1. tetragonal FeCo3Ni3 [I4mm, No. 107]: PET-OMat-S (machine-learned potential) Hill-averaged shear modulus GH 88.56 GPa, aggregate Young's modulus Y (VRH) 226.5 GPa, single-crystal elastic constant C11 330.3 GPa, single-crystal elastic constant C12 48.51 GPa, single-crystal elastic constant C13 131.4 GPa, single-crystal elastic constant C33 251.6 GPa
2. hexagonal NbIrCo [P6_3/mmc, No. 194]: SevenNet-l3i5 (machine-learned potential) Hill-averaged shear modulus GH 37.36 GPa, aggregate Young's modulus Y (VRH) 106.9 GPa, single-crystal elastic constant C11 353.4 GPa, single-crystal elastic constant C12 251.3 GPa, single-crystal elastic constant C13 170.5 GPa, single-crystal elastic constant C33 435.6 GPa
3. tetragonal Hg2SiTe4 [I-42m, No. 121]: AM05 Hill-averaged shear modulus GH 13.51 GPa, aggregate Young's modulus Y (VRH) 34.63 GPa, single-crystal elastic constant C11 41.07 GPa, single-crystal elastic constant C12 15.38 GPa, single-crystal elastic constant C13 22.54 GPa
4. RbKHfCl6 [I-4]: PET-OMAD-S+D3(BJ) (machine-learned potential) Hill-averaged shear modulus GH 7.29 GPa, aggregate Young's modulus Y (VRH) 19.33 GPa, single-crystal elastic constant C11 33.64 GPa, single-crystal elastic constant C12 7.71 GPa, single-crystal elastic constant C13 15.07 GPa, single-crystal elastic constant C33 24.07 GPa
5. γ-CuBr [F-43m, No. 216]: LDA+U Hill-averaged shear modulus GH 12.64 GPa, aggregate Young's modulus Y (VRH) 35.30 GPa, single-crystal elastic constant C11 65.99 GPa, single-crystal elastic constant C12 52.34 GPa, single-crystal elastic constant C44 19.07 GPa [measured: C11 43.5 GPa, C12 34.9 GPa, C44 14.7 GPa]
6. orthorhombic CTe2 [Cmce, No. 64]: rVV10 Hill-averaged shear modulus GH 4.14 GPa, aggregate Young's modulus Y (VRH) 10.99 GPa, relative total energy (Pa-3 phase taken as zero) -20.34 meV atom⁻¹, Poisson's ratio (Voigt–Reuss–Hill average) 0.327
7. BaPt3Si [P4/nmm]: SevenNet-0 (machine-learned potential) Hill-averaged shear modulus GH 27.03 GPa, aggregate Young's modulus Y (VRH) 74.44 GPa, single-crystal elastic constant C11 106.7 GPa, single-crystal elastic constant C12 83.21 GPa, single-crystal elastic constant C13 102.6 GPa, single-crystal elastic constant C33 178.2 GPa
8. hexagonal BaPdP [P6_3/mmc, No. 194]: MACE-MPA-0 (machine-learned potential) Hill-averaged shear modulus GH 27.38 GPa, aggregate Young's modulus Y (VRH) 72.27 GPa, single-crystal elastic constant C11 118.5 GPa, single-crystal elastic constant C12 63.31 GPa, single-crystal elastic constant C13 40.23 GPa, single-crystal elastic constant C33 90.08 GPa
9. tetragonal Ba4Sn3O10 [I4/mmm, No. 139]: rigid-ion Morse (force field) Hill-averaged shear modulus GH 64.60 GPa, aggregate Young's modulus Y (VRH) 165.5 GPa, single-crystal elastic constant C11 229.3 GPa, single-crystal elastic constant C12 78.96 GPa, single-crystal elastic constant C13 75.01 GPa, single-crystal elastic constant C33 218.2 GPa
10. orthorhombic ZnNi5 [Cmmm, No. 65]: SevenNet-0 (machine-learned potential) Hill-averaged shear modulus GH 65.74 GPa, aggregate Young's modulus Y (VRH) 178.1 GPa, Poisson's ratio (Voigt–Reuss–Hill average) 0.354, longitudinal sound speed in the polycrystalline material 5.728 km s⁻¹, polycrystalline shear wave velocity 2.720 km s⁻¹, ΘD (elastic) 407.4 K
11. HfV3 [P4/nmm]: SevenNet-l3i5 (machine-learned potential) Hill-averaged shear modulus GH 25.74 GPa, aggregate Young's modulus Y (VRH) 72.91 GPa, single-crystal elastic constant C11 210.2 GPa, single-crystal elastic constant C12 120.8 GPa, single-crystal elastic constant C13 118.2 GPa, single-crystal elastic constant C33 181.4 GPa
12. cubic Cs2NaBiBr6 [Fm-3m, No. 225]: PET-MAD-S 1.6+D3(BJ) (machine-learned potential) Hill-averaged shear modulus GH 10.06 GPa, aggregate Young's modulus Y (VRH) 25.54 GPa, single-crystal elastic constant C11 38.20 GPa, single-crystal elastic constant C12 8.56 GPa, single-crystal elastic constant C44 7.73 GPa, Poisson's ratio (Voigt–Reuss–Hill average) 0.269
13. rhombohedral La4Co2Cu [R-3m, No. 166]: MACE-MPA-0 (machine-learned potential) Hill-averaged shear modulus GH 14.71 GPa, aggregate Young's modulus Y (VRH) 40.24 GPa, single-crystal elastic constant C11 66.27 GPa, single-crystal elastic constant C12 40.95 GPa, single-crystal elastic constant C13 38.17 GPa, single-crystal elastic constant C33 93.50 GPa
14. tetragonal CrCo2PdN [P4/mmm, No. 123]: PET-OMat-S (machine-learned potential) Hill-averaged shear modulus GH 91.32 GPa, aggregate Young's modulus Y (VRH) 232.4 GPa, single-crystal elastic constant C11 310.7 GPa, single-crystal elastic constant C12 136.3 GPa, single-crystal elastic constant C13 84.08 GPa, single-crystal elastic constant C33 305.8 GPa
15. orthorhombic PbZrSe3 [Pnma, No. 62]: PET-OMAD-S (machine-learned potential) Hill-averaged shear modulus GH 14.21 GPa, aggregate Young's modulus Y (VRH) 36.24 GPa, Poisson's ratio (Voigt–Reuss–Hill average) 0.275, longitudinal sound speed in the polycrystalline material 2.602 km s⁻¹, polycrystalline shear wave velocity 1.450 km s⁻¹, ΘD (elastic) 161.6 K
16. Hf3CN2 [C2/m], C2/m order with 50% unlike pairs: PET-OMat-S (machine-learned potential) Hill-averaged shear modulus GH 159.1 GPa, aggregate Young's modulus Y (VRH) 393.4 GPa, Poisson's ratio (Voigt–Reuss–Hill average) 0.236, longitudinal sound speed in the polycrystalline material 5.882 km s⁻¹, polycrystalline shear wave velocity 3.458 km s⁻¹, ΘD (elastic) 498.9 K
17. orthorhombic Cr5Fe [Cmmm, No. 65]: MEAM (force field) Hill-averaged shear modulus GH 107.6 GPa, aggregate Young's modulus Y (VRH) 272.0 GPa, Poisson's ratio (Voigt–Reuss–Hill average) 0.264, longitudinal sound speed in the polycrystalline material 6.763 km s⁻¹, polycrystalline shear wave velocity 3.830 km s⁻¹, ΘD (elastic) 555.1 K
18. orthorhombic Al3NbO7 [Pnma, No. 62]: r²SCAN (remark: doubtful: the cell is unstable against strain in DFT) Hill-averaged shear modulus GH 22.74 GPa, aggregate Young's modulus Y (VRH) 60.39 GPa, Poisson's ratio (Voigt–Reuss–Hill average) 0.328, longitudinal sound speed in the polycrystalline material 5.115 km s⁻¹, polycrystalline shear wave velocity 2.587 km s⁻¹, ΘD (elastic) 370.1 K
19. tetragonal La2Pt5Si2 [P4/mmm, No. 123], lattice fixed to that of Y2Pt5Si2: GGA-PBEsol Hill-averaged shear modulus GH 57.25 GPa, aggregate Young's modulus Y (VRH) 157.8 GPa, single-crystal elastic constant C11 273.3 GPa, single-crystal elastic constant C12 167.6 GPa, single-crystal elastic constant C13 191.9 GPa, single-crystal elastic constant C33 307.4 GPa
20. tetragonal ZrCu8 [I4/mmm, No. 139]: EAM (force field) Hill-averaged shear modulus GH 38.07 GPa, aggregate Young's modulus Y (VRH) 102.1 GPa, single-crystal elastic constant C11 182.7 GPa, single-crystal elastic constant C12 51.64 GPa, single-crystal elastic constant C13 93.12 GPa, single-crystal elastic constant C33 124.4 GPa
21. BiPTe3 [R3m]: PET-OMAD-S+D3(BJ) (machine-learned potential) Hill-averaged shear modulus GH 22.89 GPa, aggregate Young's modulus Y (VRH) 60.61 GPa, single-crystal elastic constant C11 85.62 GPa, single-crystal elastic constant C12 30.80 GPa, single-crystal elastic constant C13 52.31 GPa, single-crystal elastic constant C33 76.37 GPa
22. monoclinic Mn3Fe3Pt2Ni4 [P2/m, No. 10]: SevenNet-l3i5 (machine-learned potential) (remark: doubtful: it relaxed to a cell whose proportions differ from the given one's by over 8%) Hill-averaged shear modulus GH 81.90 GPa, aggregate Young's modulus Y (VRH) 220.2 GPa, Poisson's ratio (Voigt–Reuss–Hill average) 0.344, longitudinal sound speed in the polycrystalline material 5.642 km s⁻¹, polycrystalline shear wave velocity 2.750 km s⁻¹, ΘD (elastic) 399.2 K
23. tetragonal W8Pt [I4/mmm, No. 139]: EAM (force field) Hill-averaged shear modulus GH 137.1 GPa, aggregate Young's modulus Y (VRH) 354.3 GPa, single-crystal elastic constant C11 450.5 GPa, single-crystal elastic constant C12 204.3 GPa, single-crystal elastic constant C13 196.2 GPa, single-crystal elastic constant C33 463.2 GPa
24. orthorhombic MoZn2 [Cmcm, No. 63]: PET-OMat-S (machine-learned potential) Hill-averaged shear modulus GH 59.49 GPa, aggregate Young's modulus Y (VRH) 153.8 GPa, Poisson's ratio (Voigt–Reuss–Hill average) 0.293, longitudinal sound speed in the polycrystalline material 4.922 km s⁻¹, polycrystalline shear wave velocity 2.663 km s⁻¹, ΘD (elastic) 359.1 K
25. tetragonal Cu5Pd [P4/mmm, No. 123]: PET-OMat-S (machine-learned potential) Hill-averaged shear modulus GH 42.72 GPa, aggregate Young's modulus Y (VRH) 116.8 GPa, single-crystal elastic constant C11 198.7 GPa, single-crystal elastic constant C12 104.4 GPa, single-crystal elastic constant C13 140.8 GPa, single-crystal elastic constant C33 154.0 GPa
26. rhombohedral Na3NO3Se [R3c, No. 161]: MACE-MPA-0 (machine-learned potential) Hill-averaged shear modulus GH 12.54 GPa, aggregate Young's modulus Y (VRH) 34.03 GPa, single-crystal elastic constant C11 48.25 GPa, single-crystal elastic constant C12 29.81 GPa, single-crystal elastic constant C13 35.55 GPa, single-crystal elastic constant C33 66.85 GPa
27. tetragonal AlSiTaO6 [P4_2nm, No. 102]: MACE-MPA-0 (machine-learned potential) Hill-averaged shear modulus GH 139.8 GPa, aggregate Young's modulus Y (VRH) 347.9 GPa, single-crystal elastic constant C11 321.9 GPa, single-crystal elastic constant C12 166.9 GPa, single-crystal elastic constant C13 147.2 GPa, single-crystal elastic constant C33 506.6 GPa
28. trigonal CsGeBiCl6 [P312, No. 149]: GGA-PBEsol Hill-averaged shear modulus GH 3.76 GPa, aggregate Young's modulus Y (VRH) 10.29 GPa, single-crystal elastic constant C11 22.54 GPa, single-crystal elastic constant C12 15.74 GPa, single-crystal elastic constant C13 9.69 GPa
29. monoclinic Ag2HgSiS2Te2 [C2, No. 5]: PET-MAD-S 1.6 (machine-learned potential) Hill-averaged shear modulus GH 12.93 GPa, aggregate Young's modulus Y (VRH) 35.11 GPa, Poisson's ratio (Voigt–Reuss–Hill average) 0.358, longitudinal sound speed in the polycrystalline material 3.120 km s⁻¹, polycrystalline shear wave velocity 1.468 km s⁻¹, ΘD (elastic) 165.1 K
30. triclinic MgGaInSe2STe [P1, No. 1]: PET-MAD-S 1.6 (machine-learned potential) Hill-averaged shear modulus GH 18.39 GPa, aggregate Young's modulus Y (VRH) 46.68 GPa, Poisson's ratio (Voigt–Reuss–Hill average) 0.269, longitudinal sound speed in the polycrystalline material 3.607 km s⁻¹, polycrystalline shear wave velocity 2.027 km s⁻¹, ΘD (elastic) 221.4 K
31. InLaPd2 [R-3m]: PET-MAD-S 1.6 (machine-learned potential) Hill-averaged shear modulus GH 26.92 GPa, aggregate Young's modulus Y (VRH) 71.60 GPa, single-crystal elastic constant C11 128.5 GPa, single-crystal elastic constant C12 63.07 GPa, single-crystal elastic constant C13 46.17 GPa, single-crystal elastic constant C33 84.89 GPa
32. TiZnIn [P63/mmc]: MACE-MPA-0 (machine-learned potential) Hill-averaged shear modulus GH 44.99 GPa, aggregate Young's modulus Y (VRH) 113.4 GPa, single-crystal elastic constant C11 129.5 GPa, single-crystal elastic constant C12 59.84 GPa, single-crystal elastic constant C13 49.55 GPa, single-crystal elastic constant C33 131.8 GPa